DFT results

gaseous In(CH2Ph)Cl2, name: (benzyl)dichloroindium by ωB97X-D3(BJ) -> central atom–ligand distance d(In–C) 2.130 Å, central atom–ligand distance d(In–Cl) 2.313 Å, θ_C-In-Cl 124 deg, θ_Cl-In-Cl 113 deg
gaseous InMeCl2 by PBE0-D3(BJ) -> r(In-C) between the central atom and the ligand 2.126 Å, r(In-Cl) between the central atom and the ligand 2.325 Å, q_IAO of the central In 1.01 e, Bader charge of the central In atom 1.46 e
In(CH₃)₃ + SiF₂ → In(SiF₂CH₃)(CH₃)₂ (insertion, gas phase) by ωB97X-D3(BJ) -> r(In···C) in the product (cleaved bond) 3.82 Å, MBO(In···C) for the cleaved bond in the product 0.00, interatomic distance R(In-Si) of the newly created bond in the product 2.56 Å, Mayer bond index for the In-Si bond formed in the product 0.90, interatomic distance R(Si-C) of the newly created bond in the product 1.86 Å, Mayer bond index for the Si-C bond formed in the product 1.12
gaseous InMe3⁻, doublet, anion of: trimethylindium (TMIn) by ωB97X-D3(BJ) -> central atom–ligand distance d(In–C) 2.229 Å, θ_C-In-C 108 deg
vapor-phase ligand metathesis of InCl₃ with Al(CH₃)₃ giving In(CH₃)Cl₂ and Al(CH₃)₂Cl by ωB97X-D3(BJ) -> In-C bond length in the first product (bond formed by the reaction) 2.11 Å, Mayer bond index for the In-C bond formed in the first product 1.08, charge on In in the first product from Hirshfeld population analysis 0.64 e, length of the newly formed Al–Cl bond in the second product 2.11 Å, Mayer's bond order for the new aluminum-chlorine bond in the second-listed product 1.14, charge on the aluminum centre in the second product by Hirshfeld partitioning 0.58 e
gaseous InEt2, name: diethylindium by ωB97X-D3(BJ) -> central atom–ligand distance d(In–C) 2.197 Å, θ_C-In-C 116 deg
gaseous InMe(NH2)⁺, singlet, cation of: amido(methyl)indium by ωB97X-D3(BJ) -> distance between In and C 2.071 Å, distance between In and N 1.932 Å, θ_C-In-N 176 deg
gaseous InMeF2 by PBE0-D3(BJ) -> r(In-C) between the central atom and the ligand 2.118 Å, r(In-F) between the central atom and the ligand 1.944 Å, q_IAO of the central In 1.45 e, Bader charge of the central In atom 1.71 e